Bi$_3$SbTe$_2$(111) slab (C2/c) by r2SCAN+rVV10 (remark: perhaps lowered by a distortion) => γ$_{surf}$ 0.37 J/m^2
TiV$_2$C$_3$(131) slab (C2/m) by BEEF-vdW, on RPBE's structures => energy of adsorption E$_{ad}$ of hydrogen at the BEEF-vdW level -0.03 eV